Calculated properties

RhPdCu2ZnAl3 in No. 129 | r2SCAN meta-GGA | volume per atom: 13.2 Å³ per atom